Q: What does scalar-relativistic LDA give for a neutral Zn atom interacting with a neutral Y atom in vacuum (energies in the center-of-mass system, collision at zero impact parameter, lowest state found) (remark: not checked against measurements)?
A: The classical turning point at 1 eV is 2.120 Å, the classical turning point at 3 eV is 1.914 Å, the classical turning point at 10 eV is 1.621 Å, the classical turning point at 30 eV is 1.342 Å, the classical turning point at 100 eV is 1.054 Å and the classical turning point at 300 eV is 0.817 Å.

Task: estimate the B2GP-PLYP-D3(BJ)//ωB97X-D3(BJ) result for gaseous IrCl2Br2⁻ (triplet, anion of: dibromodichloroiridium) (remark: the singlet is spin-contaminated, so the true gap is probably about twice this).
Answer: Eel(S = 0) − Eel(S = 1) 0.28 eV

Task: estimate the PBEsol (partly with r2SCAN force constants) + T-matrix and Boltzmann transport result for Mg_In in bixbyite In2O3 (In position of site symmetry C2, defect charge +1, electron-phonon scattering not included) (remark: the same calculation in r2SCAN missed its lab check on dopants that give free carriers; the defect's scattering is probably a little low).
Answer: phonon thermal conductivity at 300 K and a defect density of 1 × 10¹⁷ cm⁻³ 12.8 W/m-K, phonon thermal conductivity at 300 K and a defect density of 1 × 10¹⁸ cm⁻³ 12.8 W/m-K, lattice thermal conductivity κl (300 K, 1e19 defects/cm³) 12.6 W/m-K, lattice contribution to the thermal conductivity at 300 K with 1 × 10²⁰ defects per cm³ 11.0 W/m-K and κL at 300 K with 1 × 10²¹ defects/cm³ 6.67 W/m-K

Task: estimate the rev-vdW-DF2 result for an ordered monolayer of the alkene C13H26 (Si-H* + R-CH=CH2 → Si-CH2CH2R*, R = undecyl) on hydrogen-terminated silicon (111) surface with a single hydrogen atom on every outermost silicon atom (remark: this kind of calculation missed its lab check).
Answer: most stable coverage by energy per molecule (among 3.13, 3.91 and 5.21) 3.91 molecules/nm²

Task: estimate the HSE06 (relaxed in HSE06) + transition-state theory with r2SCAN prefactors result for H_i in a-In-Ga-O (In:Ga = 1:5) (sample #7, 180 atoms) (remark: a learned potential made the glass; the activation energy is too high, to judge by measurements).
Answer: Arrhenius activation energy of the defect diffusivity (q = +1, 100–400 °C) 1.31 eV and log10 of the diffusion pre-exponential factor D0 in cm²/s, charge state +1, 100 to 400 °C -1.0

Task: estimate the RPA+rSE@PBEsol//r2SCAN+rVV10 result for pyridine adsorbed on β-Si3N4(0001) with 6.0 F and 6.0 NH per nm² (adsorbed without dissociation, 0.67/nm²) (remark: not checked against measurements).
Answer: adsorption energy, defined as E(adsorbate/surface) − E(surface) − E(free adsorbate) -0.45 eV

Task: estimate the r2SCAN-D4//ωB97X-D3(BJ) result for the gas-phase dissociative electron attachment e⁻ + Ni(MeCp)F → Ni(MeCp) + F⁻ (remark: not checked against measurements).
Answer: thermochemical onset at 0 K 2.31 eV

Q: What does r2SCAN+rVV10 give for the reaction Si-Si + HCl → Si-Cl + H-Si of one molecule with one Si-Si bond in hydrogenated amorphous silicon carbide (SiC:H) with 42% H (modelled as Si40C44H60) (at one 2.4 Å bond picked as typical, with the attacked Si bonded to 1 H, 1 C and 2 Si, and the leaving Si to 3 C and 1 Si at angles of 89°, 111° and 119° to the bond) (remark: the glass is a bond-switching model; other bonds change too; the highest of 2 saddles)?
A: The ZPE(TS) − ZPE(free gas) − ZPE(empty glass) is 0.05 eV.